Calculated properties

| crystal | case | theory | remark | result |
|---|---|---|---|---|
| α-cristobalite SiO2(101) with 4.9 F per nm² | ligand transfer F* + SiCl4 → Cl* + SiFCl3, which hands Cl to a top Si atom (originally bonded to 3 O and 1 F), 1.63 nm² cell | transition-state theory on r²SCAN+rVV10 | this method missed its lab check on barriers | log10 of the pseudo-first-order rate constant in s⁻¹ per free site, from the gas at 1 Torr and 150 °C -20.6; log10 of the pseudo-first-order rate constant in s⁻¹ per free site, from the gas at 1 Torr and 250 °C -16.5; log10 of the pseudo-first-order rate constant in s⁻¹ per free site, from the gas at 1 Torr and 350 °C -13.6; log10 k (k in s⁻¹) at 150 °C, starting from the adsorbed state -13.4; log10 k (k in s⁻¹) at 250 °C, starting from the adsorbed state -8.7; log10 k (k in s⁻¹) at 350 °C, starting from the adsorbed state -5.4 |
| clean Si(100)-p(2×2) with buckled dimers | etch step CCl4(g) → CCl (on 3 Si) + 3 Cl (each on 1 Si), with the surface's Si-Si parted (CCl4 breaking its C-Cl bond), 1.18 nm² supercell | transition-state theory on RPBE//r²SCAN+rVV10 | not checked against measurements | log10 of the pseudo-first-order rate constant in s⁻¹ per free site, from the gas at 1 Torr and 600 °C 0.8 |